Computed values

| Formula | Space group | Method | Remark | Magnetic moment [Bohr magnetons per atom] |
|---|---|---|---|---|
| RbYS2 | P63/mmc | r2SCAN+rVV10 | - | 0.00 |
| orthorhombic FeF3 | Immm | r2SCAN+U | - | 0.00 |
| Ir3In8 | Pm-3m | PBE | - | 0.00 |
| BaNd2MnS5 | I4/mcm | r2SCAN | 4f moments left out | 0.00 |
| rhombohedral Rb2Lu3AuO6 | R-3m | HSE06 | - | 0.00 |
| trigonal Mn3Co6Ge2Si | P-3m1 | r2SCAN | - | 1.25 |
| monoclinic CaC2O5 | Cc | r2SCAN | - | 0.00 |
| tetragonal Y2Ni2BeGe2 | I4/mmm | r2SCAN+rVV10 | - | 0.12 |
| monoclinic AgUVO6 | P21/c | r2SCAN+U | - | 0.00 |
| monoclinic ordered LuGa0.5Al0.5O3 | P21/c | r2SCAN | - | 0.00 |
| orthorhombic Na2PdSe2 | Immm | r2SCAN | - | 0.00 |
| orthorhombic ZnBeSe2 | Pmc21 | r2SCANh | - | 0.00 |
| tetragonal SrI2 | I4/m | r2SCAN+rVV10 | - | 0.00 |
| hexagonal InGaO3 | P63/mmc | HSE06 | - | 0.00 |
| PbPtF6 | R-3m | HSE06 | - | 0.00 |
| InAs | P4/nmm | PBE | - | 0.00 |
| orthorhombic Ca2Sn | - | PBE | - | 0.00 |
| hexagonal AgLaO2 | P63/mmc | r2SCAN | - | 0.00 |
| ThHfO4 | C2/c | r2SCAN | - | 0.00 |
| tetragonal ordered Ba0.4Sr0.6O | I4/mmm | r2SCAN+rVV10 | - | 0.00 |
| YbAu2 | I4/mmm | PBE | - | 0.00 |
| orthorhombic NaGaSiS4 | I222 | HSEsol | - | 0.00 |
| trigonal TmIrPtB | P3212 | PBE | 4f moments left out | 0.00 |
| cubic V | Im-3m | PBE | - | 0.00 |
| hexagonal Lu2In | P63/mmc | r2SCAN | - | 0.13 |
| orthorhombic ZnCl2 | Pbcn | r2SCAN | - | 0.00 |
| W2I3Cl3 | P-62m | r2SCAN+U+rVV10 | - | 0.75 |
| Cs2Be2PtSe4 | Cmc21 | r2SCAN+rVV10 | - | 0.00 |
| orthorhombic CeTa4B4 | Pmmn | PBE | - | 0.00 |
| rhombohedral LiTbS2 | R-3m | r2SCAN | 4f moments left out | 0.00 |
| tetragonal Li2MgCoN2 | I-42d | r2SCAN | - | 0.00 |
| cubic Os2CrGe | Fm-3m | r2SCAN | - | 0.00 |